Relaxed structures from a DFT study of a neutral In atom on Ga's site in clean GaAs(001)-c(4×4)β, strained by +3.0% in its plane

They can include metastable forms and reference structures, such as a clean host or a free molecule. Learned potentials proposed many of the starting structures, and made any amorphous part.

A slab (As62Ga47H12In), relaxed in r2SCAN+rVV10 with the first 28 atoms held:
122
Lattice="11.6343 0 0 0 11.6343 0 0 0 32.5" pbc="T T F"
H 3.525 0.616 6
H 9.342 0.616 6
H 5.201 2.292 6
H 11.018 2.292 6
H 0.616 3.525 6
H 6.433 3.525 6
H 3.525 6.433 6
H 9.342 6.433 6
H 5.201 8.109 6
H 11.018 8.109 6
H 0.616 9.342 6
H 6.433 9.342 6
As 4.363 1.454 6.968
As 10.18 1.454 6.968
As 1.454 4.363 6.968
As 7.271 4.363 6.968
As 4.363 7.271 6.968
As 10.18 7.271 6.968
As 1.454 10.18 6.968
As 7.271 10.18 6.968
Ga 0 0 8.35
Ga 5.817 0 8.35
Ga 2.909 2.909 8.35
Ga 8.726 2.909 8.35
Ga 0 5.817 8.35
Ga 5.817 5.817 8.35
Ga 2.909 8.726 8.35
Ga 8.726 8.726 8.35
As 1.462 1.415 9.722
As 7.279 1.415 9.726
As 4.323 4.37 9.729
As 10.142 4.369 9.719
As 1.462 7.232 9.726
As 7.278 7.234 9.719
As 4.324 10.188 9.719
As 10.141 10.188 9.729
Ga 5.781 2.87 11.076
Ga 11.597 2.872 11.067
Ga 2.832 5.743 11.136
Ga 8.651 5.743 11.116
Ga 5.779 8.69 11.064
Ga 11.599 8.688 11.076
Ga 2.835 11.558 11.122
Ga 8.65 11.561 11.136
As 10.126 7.217 12.445
As 4.314 1.399 12.45
As 10.136 1.416 12.454
As 1.382 4.296 12.499
As 7.215 4.306 12.49
As 4.322 7.231 12.451
As 1.398 10.117 12.495
As 7.201 10.11 12.496
Ga 2.858 2.839 13.84
Ga 8.685 2.864 13.85
Ga 5.766 5.778 13.841
Ga 11.556 5.766 13.85
Ga 8.674 8.654 13.841
Ga 11.581 11.593 13.84
Ga 2.873 8.671 13.852
Ga 5.749 11.578 13.852
As 1.405 1.396 15.23
As 7.219 1.405 15.195
As 4.313 4.31 15.188
As 1.395 7.216 15.195
As 7.22 7.215 15.24
As 10.125 10.122 15.188
As 10.119 4.316 15.259
As 4.308 10.127 15.256
Ga 2.843 5.747 16.543
Ga 8.681 11.585 16.543
Ga 11.591 2.848 16.619
Ga 5.755 2.851 16.566
Ga 8.657 5.772 16.643
Ga 5.775 8.664 16.632
Ga 11.588 8.684 16.566
Ga 2.845 11.583 16.63
As 4.252 7.185 17.946
As 10.132 1.347 17.955
As 4.306 1.435 17.976
As 1.452 4.301 17.961
As 7.186 4.272 17.98
As 10.161 7.247 17.974
As 1.364 10.127 17.982
As 7.248 10.181 17.953
Ga 8.671 2.794 19.306
Ga 5.644 5.676 19.317
Ga 0.002 5.765 19.306
Ga 2.82 8.661 19.327
Ga 8.759 8.787 19.318
Ga 5.77 11.615 19.327
Ga 2.852 2.848 19.415
Ga 11.583 11.584 19.415
As 7.129 7.304 20.392
As 10.28 4.154 20.556
As 4.24 10.193 20.621
As 1.411 1.387 20.784
As 7.213 1.405 20.771
As 1.394 7.22 20.771
As 4.263 4.265 20.901
As 10.168 10.17 20.901
In 8.674 5.758 21.738
Ga 5.74 8.694 21.772
Ga 8.772 0.163 22.242
Ga 11.596 2.837 22.183
Ga 2.635 5.66 22.242
Ga 2.867 11.565 22.16
Ga 5.641 2.626 22.258
Ga 0.173 8.792 22.258
As 4.455 7.28 23.287
As 7.153 9.979 23.287
As 7.204 4.402 23.394
As 10.03 7.229 23.393
As 4.247 1.22 23.742
As 10.167 1.564 23.749
As 1.579 10.185 23.743
As 1.235 4.266 23.75
As 6.281 6.33 24.743
As 8.103 8.151 24.742
As 9.068 3.521 24.828
As 10.912 5.365 24.827
As 3.537 9.062 24.785
As 5.371 10.896 24.785

A slab (As62Ga47H12In), relaxed in r2SCAN+rVV10 with the first 28 atoms held:
122
Lattice="11.6343 0 0 0 11.6343 0 0 0 32.5" pbc="T T F"
H 3.525 0.616 6
H 9.342 0.616 6
H 5.201 2.292 6
H 11.018 2.292 6
H 0.616 3.525 6
H 6.433 3.525 6
H 3.525 6.433 6
H 9.342 6.433 6
H 5.201 8.109 6
H 11.018 8.109 6
H 0.616 9.342 6
H 6.433 9.342 6
As 4.363 1.454 6.968
As 10.18 1.454 6.968
As 1.454 4.363 6.968
As 7.271 4.363 6.968
As 4.363 7.271 6.968
As 10.18 7.271 6.968
As 1.454 10.18 6.968
As 7.271 10.18 6.968
Ga 0 0 8.35
Ga 5.817 0 8.35
Ga 2.909 2.909 8.35
Ga 8.726 2.909 8.35
Ga 0 5.817 8.35
Ga 5.817 5.817 8.35
Ga 2.909 8.726 8.35
Ga 8.726 8.726 8.35
As 1.462 1.416 9.723
As 7.28 1.415 9.725
As 4.323 4.37 9.728
As 10.141 4.371 9.72
As 1.462 7.232 9.725
As 7.279 7.233 9.72
As 4.324 10.188 9.72
As 10.141 10.188 9.728
Ga 5.781 2.869 11.072
Ga 11.596 2.873 11.067
Ga 2.832 5.744 11.133
Ga 8.651 5.742 11.121
Ga 5.78 8.689 11.065
Ga 11.6 8.688 11.074
Ga 2.836 11.559 11.124
Ga 8.651 11.561 11.134
As 4.321 7.23 12.45
As 10.129 7.221 12.448
As 4.317 1.402 12.45
As 10.135 1.416 12.453
As 1.382 4.298 12.497
As 7.211 4.302 12.491
As 1.398 10.116 12.495
As 7.203 10.111 12.495
Ga 2.859 2.842 13.839
Ga 5.76 5.773 13.841
Ga 8.677 8.66 13.842
Ga 11.58 11.594 13.839
Ga 8.682 2.859 13.85
Ga 11.56 5.769 13.852
Ga 2.874 8.669 13.852
Ga 5.752 11.58 13.851
As 1.407 1.397 15.223
As 7.221 1.398 15.206
As 4.305 4.311 15.197
As 10.116 4.316 15.249
As 1.403 7.216 15.203
As 7.222 7.21 15.227
As 4.309 10.13 15.249
As 10.126 10.13 15.195
Ga 5.752 2.848 16.565
Ga 11.587 2.848 16.603
Ga 2.841 5.747 16.569
Ga 8.655 5.771 16.635
Ga 5.777 8.661 16.611
Ga 11.592 8.689 16.563
Ga 2.848 11.587 16.625
Ga 8.684 11.585 16.571
As 4.273 7.199 17.948
As 4.307 1.431 17.979
As 10.142 1.369 17.968
As 1.42 4.296 17.967
As 7.182 4.273 17.971
As 10.161 7.251 17.959
As 1.369 10.136 17.979
As 7.248 10.146 17.955
Ga 8.677 2.826 19.312
Ga 5.672 5.697 19.317
Ga 11.603 5.766 19.314
Ga 2.832 8.674 19.318
Ga 8.759 8.756 19.333
Ga 5.773 11.589 19.311
Ga 2.834 2.845 19.401
Ga 11.593 11.593 19.417
As 7.219 7.218 20.473
As 10.179 4.256 20.628
As 4.254 10.182 20.638
As 7.267 1.345 20.715
As 1.391 7.229 20.736
As 1.411 1.393 20.802
As 4.209 4.326 20.837
As 10.178 10.163 20.889
Ga 8.682 5.783 21.767
Ga 5.774 8.669 21.768
Ga 8.798 0.157 22.229
Ga 11.575 2.875 22.163
Ga 2.623 5.685 22.206
Ga 0.153 8.758 22.219
Ga 2.84 11.523 22.2
In 5.625 2.617 22.338
As 9.991 7.172 23.27
As 4.477 7.258 23.27
As 7.151 9.987 23.285
As 7.343 4.533 23.361
As 10.18 1.584 23.739
As 1.249 4.282 23.717
As 1.543 10.108 23.747
As 4.149 1.098 23.904
As 6.342 6.37 24.733
As 8.159 8.165 24.694
As 9.123 3.573 24.817
As 10.94 5.412 24.777
As 3.505 8.978 24.785
As 5.348 10.793 24.841

A slab (As62Ga47H12In), relaxed in r2SCAN+rVV10 with the first 28 atoms held:
122
Lattice="11.6343 0 0 0 11.6343 0 0 0 32.5" pbc="T T F"
H 3.525 0.616 6
H 9.342 0.616 6
H 5.201 2.292 6
H 11.018 2.292 6
H 0.616 3.525 6
H 6.433 3.525 6
H 3.525 6.433 6
H 9.342 6.433 6
H 5.201 8.109 6
H 11.018 8.109 6
H 0.616 9.342 6
H 6.433 9.342 6
As 4.363 1.454 6.968
As 10.18 1.454 6.968
As 1.454 4.363 6.968
As 7.271 4.363 6.968
As 4.363 7.271 6.968
As 10.18 7.271 6.968
As 1.454 10.18 6.968
As 7.271 10.18 6.968
Ga 0 0 8.35
Ga 5.817 0 8.35
Ga 2.909 2.909 8.35
Ga 8.726 2.909 8.35
Ga 0 5.817 8.35
Ga 5.817 5.817 8.35
Ga 2.909 8.726 8.35
Ga 8.726 8.726 8.35
As 1.461 1.416 9.722
As 7.279 1.415 9.726
As 4.323 4.37 9.729
As 10.141 4.371 9.719
As 1.462 7.232 9.726
As 7.279 7.232 9.719
As 4.324 10.187 9.72
As 10.141 10.188 9.729
Ga 5.781 2.869 11.076
Ga 11.596 2.874 11.066
Ga 2.832 5.743 11.134
Ga 8.651 5.743 11.12
Ga 5.781 8.688 11.063
Ga 11.6 8.688 11.076
Ga 2.835 11.559 11.121
Ga 8.65 11.561 11.134
As 4.323 7.23 12.449
As 10.129 7.219 12.448
As 4.313 1.399 12.451
As 10.135 1.417 12.452
As 1.381 4.297 12.497
As 7.213 4.304 12.493
As 1.399 10.119 12.495
As 7.202 10.11 12.494
Ga 2.855 2.839 13.839
Ga 5.762 5.775 13.843
Ga 2.877 8.672 13.849
Ga 8.677 8.658 13.843
Ga 5.748 11.574 13.849
Ga 11.581 11.596 13.839
Ga 8.684 2.86 13.852
Ga 11.56 5.768 13.851
As 1.404 1.397 15.23
As 7.215 1.397 15.195
As 4.304 4.309 15.19
As 1.403 7.22 15.195
As 7.222 7.213 15.235
As 10.127 10.131 15.19
As 10.12 4.316 15.255
As 4.312 10.123 15.257
Ga 5.747 2.844 16.559
Ga 11.589 2.851 16.618
Ga 2.844 5.752 16.554
Ga 8.657 5.771 16.637
Ga 5.78 8.659 16.632
Ga 11.595 8.692 16.559
Ga 2.846 11.582 16.627
Ga 8.676 11.584 16.554
As 4.304 1.428 17.977
As 10.118 1.365 17.958
As 1.434 4.315 17.965
As 7.178 4.267 17.962
As 4.274 7.177 17.958
As 10.166 7.256 17.956
As 1.371 10.129 17.983
As 7.257 10.16 17.964
Ga 8.656 2.818 19.312
Ga 5.669 5.666 19.334
Ga 11.613 5.78 19.312
Ga 2.836 8.657 19.32
Ga 8.77 8.762 19.334
Ga 5.773 11.599 19.32
Ga 2.851 2.864 19.394
Ga 11.567 11.585 19.394
As 7.222 7.211 20.451
As 10.16 4.273 20.594
As 4.284 10.149 20.619
As 1.324 1.475 20.721
As 7.219 1.389 20.758
As 1.41 7.215 20.758
As 4.273 4.245 20.9
As 10.188 10.16 20.9
Ga 8.661 5.771 21.743
Ga 5.786 8.648 21.756
Ga 11.527 2.908 22.132
Ga 8.786 0.156 22.226
Ga 2.642 5.647 22.226
Ga 5.691 2.631 22.262
Ga 0.169 8.743 22.262
In 2.816 11.616 22.303
As 7.296 4.459 23.265
As 9.974 7.137 23.264
As 4.477 7.253 23.271
As 7.18 9.956 23.272
As 10.177 1.577 23.715
As 1.222 4.256 23.716
As 4.424 1.305 23.933
As 1.494 10.009 23.934
As 6.328 6.293 24.689
As 8.14 8.105 24.688
As 9.064 3.536 24.769
As 10.897 5.37 24.769
As 3.593 8.986 24.819
As 5.446 10.84 24.819

A slab (As62Ga47H12In), relaxed in r2SCAN+rVV10 with the first 28 atoms held:
122
Lattice="11.6343 0 0 0 11.6343 0 0 0 32.5" pbc="T T F"
H 3.525 0.616 6
H 9.342 0.616 6
H 5.201 2.292 6
H 11.018 2.292 6
H 0.616 3.525 6
H 6.433 3.525 6
H 3.525 6.433 6
H 9.342 6.433 6
H 5.201 8.109 6
H 11.018 8.109 6
H 0.616 9.342 6
H 6.433 9.342 6
As 4.363 1.454 6.968
As 10.18 1.454 6.968
As 1.454 4.363 6.968
As 7.271 4.363 6.968
As 4.363 7.271 6.968
As 10.18 7.271 6.968
As 1.454 10.18 6.968
As 7.271 10.18 6.968
Ga 0 0 8.35
Ga 5.817 0 8.35
Ga 2.909 2.909 8.35
Ga 8.726 2.909 8.35
Ga 0 5.817 8.35
Ga 5.817 5.817 8.35
Ga 2.909 8.726 8.35
Ga 8.726 8.726 8.35
As 1.462 1.415 9.721
As 7.279 1.415 9.727
As 4.325 4.371 9.727
As 10.141 4.37 9.721
As 1.462 7.233 9.727
As 7.278 7.231 9.718
As 4.324 10.187 9.721
As 10.142 10.188 9.728
Ga 5.782 2.873 11.075
Ga 11.598 2.872 11.066
Ga 2.836 5.744 11.133
Ga 8.648 5.742 11.12
Ga 5.78 8.686 11.062
Ga 11.598 8.689 11.076
Ga 2.834 11.56 11.124
Ga 8.652 11.561 11.134
As 4.314 1.406 12.448
As 10.123 7.221 12.445
As 10.137 1.415 12.454
As 1.388 4.296 12.493
As 7.212 4.305 12.498
As 4.323 7.23 12.453
As 1.397 10.119 12.498
As 7.203 10.105 12.489
Ga 2.859 2.843 13.845
Ga 11.56 5.766 13.834
Ga 8.674 8.658 13.848
Ga 5.75 11.576 13.835
Ga 11.579 11.595 13.846
Ga 8.687 2.858 13.854
Ga 5.761 5.777 13.85
Ga 2.874 8.671 13.854
As 1.406 1.399 15.234
As 7.222 1.381 15.188
As 4.307 4.312 15.206
As 10.137 4.314 15.245
As 1.387 7.216 15.188
As 7.22 7.214 15.245
As 4.308 10.142 15.245
As 10.123 10.129 15.199
Ga 5.758 2.824 16.547
Ga 11.594 2.851 16.628
Ga 2.819 5.752 16.555
Ga 8.682 5.77 16.624
Ga 5.776 8.688 16.617
Ga 11.591 8.686 16.566
Ga 2.846 11.588 16.635
Ga 8.681 11.585 16.573
As 7.262 4.198 17.91
As 4.2 7.264 17.903
As 4.304 1.436 17.989
As 10.145 1.355 17.981
As 1.435 4.302 17.995
As 10.167 7.253 17.972
As 1.353 10.143 17.988
As 7.251 10.165 17.978
Ga 8.69 2.799 19.334
Ga 11.606 5.769 19.334
Ga 2.801 8.687 19.333
Ga 8.787 8.785 19.346
Ga 5.766 11.608 19.335
Ga 2.818 2.816 19.439
In 5.635 5.638 19.367
Ga 11.582 11.584 19.43
As 7.287 7.287 20.535
As 10.181 4.252 20.639
As 4.251 10.181 20.64
As 1.382 1.381 20.815
As 7.213 1.397 20.774
As 1.398 7.212 20.774
As 10.177 10.177 20.914
As 4.168 4.168 21.016
Ga 8.688 5.773 21.791
Ga 5.774 8.689 21.79
Ga 11.557 2.869 22.189
Ga 2.868 11.555 22.19
Ga 8.768 0.161 22.254
Ga 5.656 2.592 22.29
Ga 2.592 5.655 22.291
Ga 0.162 8.768 22.253
As 7.268 4.457 23.277
As 9.985 7.149 23.321
As 4.458 7.267 23.276
As 7.149 9.984 23.321
As 4.263 1.197 23.786
As 10.155 1.572 23.756
As 1.197 4.262 23.787
As 1.571 10.154 23.758
As 6.303 6.303 24.698
As 8.115 8.114 24.714
As 9.029 3.532 24.794
As 10.865 5.362 24.83
As 3.533 9.028 24.793
As 5.362 10.865 24.831

A slab (As62Ga47H12In), relaxed in r2SCAN+rVV10 with the first 28 atoms held:
122
Lattice="11.6343 0 0 0 11.6343 0 0 0 32.5" pbc="T T F"
H 3.525 0.616 6
H 9.342 0.616 6
H 5.201 2.292 6
H 11.018 2.292 6
H 0.616 3.525 6
H 6.433 3.525 6
H 3.525 6.433 6
H 9.342 6.433 6
H 5.201 8.109 6
H 11.018 8.109 6
H 0.616 9.342 6
H 6.433 9.342 6
As 4.363 1.454 6.968
As 10.18 1.454 6.968
As 1.454 4.363 6.968
As 7.271 4.363 6.968
As 4.363 7.271 6.968
As 10.18 7.271 6.968
As 1.454 10.18 6.968
As 7.271 10.18 6.968
Ga 0 0 8.35
Ga 5.817 0 8.35
Ga 2.909 2.909 8.35
Ga 8.726 2.909 8.35
Ga 0 5.817 8.35
Ga 5.817 5.817 8.35
Ga 2.909 8.726 8.35
Ga 8.726 8.726 8.35
As 1.462 1.415 9.724
As 7.281 1.416 9.724
As 4.324 4.37 9.73
As 10.139 4.37 9.718
As 1.462 7.232 9.725
As 7.279 7.232 9.721
As 4.324 10.187 9.719
As 10.142 10.188 9.729
Ga 5.785 2.87 11.075
Ga 11.592 2.873 11.065
Ga 2.831 5.744 11.134
Ga 8.65 5.739 11.12
Ga 5.779 8.69 11.064
Ga 11.601 8.687 11.076
Ga 2.836 11.557 11.124
Ga 8.652 11.565 11.133
As 4.322 1.399 12.448
As 10.13 7.214 12.445
As 10.135 1.416 12.456
As 1.376 4.298 12.493
As 7.213 4.303 12.498
As 4.32 7.231 12.451
As 1.4 10.116 12.498
As 7.201 10.116 12.489
Ga 2.856 2.841 13.822
Ga 5.759 5.778 13.845
Ga 8.675 8.659 13.825
Ga 11.581 11.594 13.842
Ga 8.684 2.859 13.859
Ga 11.558 5.765 13.858
Ga 2.875 8.668 13.858
Ga 5.754 11.579 13.857
As 1.421 1.396 15.217
As 7.222 1.399 15.214
As 4.288 4.312 15.182
As 1.402 7.213 15.208
As 7.219 7.231 15.223
As 10.126 10.114 15.182
As 10.118 4.314 15.266
As 4.312 10.127 15.259
Ga 5.727 2.852 16.548
Ga 11.615 2.847 16.606
Ga 2.841 5.745 16.575
Ga 8.652 5.796 16.625
Ga 5.779 8.667 16.636
Ga 11.59 8.685 16.568
Ga 2.849 11.584 16.633
Ga 8.686 11.561 16.555
As 10.213 1.29 17.914
As 7.104 4.348 17.912
As 4.304 1.433 17.987
As 1.432 4.304 17.992
As 4.261 7.199 17.968
As 10.162 7.253 17.973
As 1.38 10.117 17.987
As 7.248 10.163 17.982
Ga 5.646 5.702 19.348
Ga 11.632 5.798 19.338
Ga 2.828 8.663 19.337
Ga 8.758 8.758 19.347
Ga 5.74 11.582 19.342
Ga 2.847 2.845 19.426
In 8.659 2.814 19.351
Ga 11.612 11.564 19.424
As 7.218 7.215 20.486
As 10.269 4.331 20.721
As 4.24 10.165 20.651
As 1.401 1.399 20.803
As 1.411 7.23 20.777
As 7.127 1.311 20.867
As 4.257 4.264 20.909
As 10.168 10.17 20.905
Ga 8.674 5.791 21.799
Ga 5.773 8.666 21.781
Ga 11.608 2.875 22.22
Ga 2.858 11.563 22.188
Ga 8.769 0.136 22.28
Ga 5.611 2.631 22.294
Ga 2.634 5.66 22.254
Ga 0.157 8.776 22.252
As 7.274 4.453 23.285
As 9.966 7.175 23.324
As 4.459 7.272 23.287
As 7.155 9.959 23.317
As 4.22 1.222 23.794
As 10.169 1.573 23.753
As 1.257 4.282 23.798
As 1.561 10.163 23.757
As 6.3 6.296 24.709
As 8.1 8.111 24.743
As 9.055 3.541 24.788
As 10.889 5.377 24.803
As 3.532 9.046 24.789
As 5.359 10.883 24.803

A slab (As62Ga47H12In), relaxed in r2SCAN+rVV10 with the first 28 atoms held:
122
Lattice="11.6343 0 0 0 11.6343 0 0 0 32.5" pbc="T T F"
H 3.525 0.616 6
H 9.342 0.616 6
H 5.201 2.292 6
H 11.018 2.292 6
H 0.616 3.525 6
H 6.433 3.525 6
H 3.525 6.433 6
H 9.342 6.433 6
H 5.201 8.109 6
H 11.018 8.109 6
H 0.616 9.342 6
H 6.433 9.342 6
As 4.363 1.454 6.968
As 10.18 1.454 6.968
As 1.454 4.363 6.968
As 7.271 4.363 6.968
As 4.363 7.271 6.968
As 10.18 7.271 6.968
As 1.454 10.18 6.968
As 7.271 10.18 6.968
Ga 0 0 8.35
Ga 5.817 0 8.35
Ga 2.909 2.909 8.35
Ga 8.726 2.909 8.35
Ga 0 5.817 8.35
Ga 5.817 5.817 8.35
Ga 2.909 8.726 8.35
Ga 8.726 8.726 8.35
As 1.464 1.417 9.72
As 7.279 1.415 9.727
As 4.322 4.369 9.727
As 10.141 4.371 9.721
As 1.461 7.232 9.727
As 7.28 7.233 9.719
As 4.325 10.188 9.721
As 10.141 10.188 9.727
Ga 5.778 2.869 11.075
Ga 11.6 2.874 11.065
Ga 2.831 5.74 11.132
Ga 8.65 5.744 11.122
Ga 5.782 8.688 11.064
Ga 11.598 8.689 11.076
Ga 2.836 11.562 11.123
Ga 8.652 11.561 11.134
As 10.141 1.415 12.447
As 4.323 7.224 12.444
As 4.315 1.4 12.457
As 1.382 4.297 12.501
As 7.207 4.305 12.489
As 10.127 7.222 12.452
As 1.397 10.123 12.492
As 7.204 10.109 12.495
Ga 2.857 2.841 13.848
Ga 8.685 2.859 13.834
Ga 5.758 5.774 13.847
Ga 2.875 8.669 13.834
Ga 8.676 8.66 13.85
Ga 11.581 11.597 13.845
Ga 11.559 5.769 13.854
Ga 5.753 11.574 13.854
As 1.404 1.398 15.239
As 7.239 1.395 15.19
As 4.305 4.311 15.205
As 10.102 4.317 15.243
As 1.402 7.233 15.19
As 7.219 7.213 15.239
As 4.312 10.107 15.243
As 10.126 10.132 15.201
Ga 5.78 2.846 16.546
Ga 11.563 2.854 16.604
Ga 2.84 5.774 16.553
Ga 8.652 5.771 16.644
Ga 5.777 8.658 16.637
Ga 11.592 8.691 16.57
Ga 2.848 11.557 16.611
Ga 8.685 11.587 16.577
As 4.381 1.358 17.91
As 1.356 4.378 17.917
As 10.132 1.369 17.988
As 7.183 4.271 17.982
As 4.273 7.184 17.976
As 10.15 7.263 17.97
As 1.367 10.129 17.994
As 7.261 10.148 17.977
Ga 8.666 2.825 19.338
Ga 11.581 5.794 19.334
Ga 2.827 8.663 19.339
Ga 5.791 11.583 19.334
In 2.851 2.848 19.438
Ga 5.694 5.696 19.355
Ga 8.759 8.757 19.352
Ga 11.561 11.563 19.433
As 7.227 7.226 20.496
As 10.182 4.251 20.644
As 4.25 10.182 20.644
As 7.215 1.401 20.773
As 1.401 7.214 20.773
As 1.319 1.318 20.89
As 10.156 10.157 20.916
As 4.349 4.349 21.003
Ga 8.67 5.763 21.782
Ga 5.764 8.671 21.781
Ga 11.537 2.863 22.215
Ga 2.862 11.535 22.216
Ga 8.771 0.168 22.256
Ga 5.686 2.643 22.281
Ga 2.642 5.686 22.282
Ga 0.169 8.771 22.255
As 7.296 4.461 23.318
As 9.981 7.157 23.291
As 4.462 7.296 23.317
As 7.157 9.981 23.291
As 4.267 1.23 23.759
As 10.142 1.577 23.786
As 1.231 4.267 23.76
As 1.576 10.141 23.788
As 6.322 6.322 24.718
As 8.132 8.132 24.705
As 9.063 3.565 24.829
As 10.903 5.39 24.802
As 3.566 9.062 24.828
As 5.39 10.903 24.803

A slab (As62Ga47H12In), relaxed in r2SCAN+rVV10 with the first 28 atoms held:
122
Lattice="11.6343 0 0 0 11.6343 0 0 0 32.5" pbc="T T F"
H 3.525 0.616 6
H 9.342 0.616 6
H 5.201 2.292 6
H 11.018 2.292 6
H 0.616 3.525 6
H 6.433 3.525 6
H 3.525 6.433 6
H 9.342 6.433 6
H 5.201 8.109 6
H 11.018 8.109 6
H 0.616 9.342 6
H 6.433 9.342 6
As 4.363 1.454 6.968
As 10.18 1.454 6.968
As 1.454 4.363 6.968
As 7.271 4.363 6.968
As 4.363 7.271 6.968
As 10.18 7.271 6.968
As 1.454 10.18 6.968
As 7.271 10.18 6.968
Ga 0 0 8.35
Ga 5.817 0 8.35
Ga 2.909 2.909 8.35
Ga 8.726 2.909 8.35
Ga 0 5.817 8.35
Ga 5.817 5.817 8.35
Ga 2.909 8.726 8.35
Ga 8.726 8.726 8.35
As 1.463 1.414 9.724
As 7.278 1.42 9.723
As 4.328 4.369 9.726
As 10.141 4.371 9.723
As 1.457 7.234 9.723
As 7.279 7.233 9.723
As 4.323 10.189 9.722
As 10.143 10.183 9.726
Ga 5.783 2.872 11.082
Ga 11.598 2.872 11.068
Ga 2.832 5.743 11.119
Ga 8.651 5.743 11.128
Ga 5.779 8.69 11.066
Ga 11.597 8.686 11.082
Ga 2.835 11.558 11.13
Ga 8.651 11.562 11.119
As 10.137 1.4 12.442
As 4.305 7.232 12.439
As 4.317 1.401 12.459
As 1.399 4.295 12.487
As 7.213 4.305 12.506
As 10.128 7.219 12.462
As 1.397 10.115 12.503
As 7.201 10.128 12.484
Ga 2.86 2.842 13.85
Ga 8.689 2.835 13.842
Ga 5.736 5.779 13.832
Ga 11.585 5.762 13.842
Ga 8.671 8.684 13.833
Ga 11.578 11.592 13.85
Ga 2.872 8.667 13.862
Ga 5.753 11.58 13.862
As 1.416 1.384 15.239
As 7.22 1.397 15.219
As 10.194 4.24 15.202
As 4.305 4.31 15.212
As 1.403 7.214 15.219
As 7.144 7.291 15.179
As 10.125 10.13 15.212
As 4.297 10.138 15.265
Ga 5.725 2.821 16.584
Ga 11.614 2.825 16.634
Ga 2.843 5.746 16.588
Ga 5.752 8.687 16.644
Ga 11.618 8.714 16.584
Ga 2.845 11.583 16.646
Ga 8.682 11.586 16.588
In 8.655 5.772 16.676
As 4.29 1.418 18.003
As 10.132 1.367 17.996
As 1.432 4.301 18.002
As 4.272 7.185 17.985
As 1.381 10.143 18.009
As 7.248 10.162 17.991
As 7.098 4.186 18.072
As 10.247 7.335 18.065
Ga 2.843 2.845 19.441
Ga 8.662 2.794 19.374
Ga 5.642 5.671 19.387
Ga 0.003 5.774 19.374
Ga 2.831 8.662 19.351
Ga 8.765 8.789 19.386
Ga 5.768 11.605 19.351
Ga 11.586 11.592 19.441
As 7.22 7.214 20.483
As 10.18 4.254 20.646
As 4.256 10.177 20.655
As 1.397 1.401 20.817
As 7.217 1.377 20.808
As 1.422 7.216 20.807
As 4.244 4.259 20.939
As 10.174 10.188 20.939
Ga 8.666 5.766 21.779
Ga 5.772 8.662 21.782
Ga 11.563 2.871 22.194
Ga 2.867 11.564 22.192
Ga 8.776 0.16 22.289
Ga 5.658 2.634 22.264
Ga 2.638 5.657 22.289
Ga 0.165 8.776 22.265
As 7.277 4.459 23.294
As 9.974 7.156 23.294
As 4.467 7.273 23.302
As 7.16 9.966 23.303
As 4.266 1.225 23.765
As 10.168 1.58 23.774
As 1.219 4.265 23.775
As 1.574 10.166 23.767
As 6.317 6.308 24.717
As 8.126 8.116 24.717
As 9.052 3.549 24.803
As 10.884 5.382 24.804
As 3.547 9.054 24.8
As 5.378 10.886 24.799
